DFT results

Compound; System; Functional; Remark; log10(k_f/s⁻¹) at 100 °C starting from the adsorbed pre-reaction complex; log10(k_f/s⁻¹) at 200 °C starting from the adsorbed pre-reaction complex; log10(k_f/s⁻¹) at 300 °C starting from the adsorbed pre-reaction complex; log10(k_f/s⁻¹) at 400 °C starting from the adsorbed pre-reaction complex
(101) face of α-cristobalite (SiO₂) bearing 4.9 single silanols (≡Si–OH) per square nanometre; "reaction Al-O-H* + AlMe3 → Al-O-AlMe2* + CH4 (next cycle's ligand exchange; following O-H* + AlMe3 → O-AlMe2* + CH4 and then O-AlMe2* + H2O → O-AlMe(OH)* + CH4 and then O-AlMe(OH)* + H2O → O-Al(OH)2* + CH4; the grafted Al is bonded to one O and one OH of the surface), 1.63 nm² cell"; transition-state theory on r²SCAN+rVV10; "this method missed its lab check on barriers; a barrierless path may exist; the reference surface relaxed to a lower form; the starting fragment isn't quite the equation's"; 9.5; 10.3; 10.8; 11.2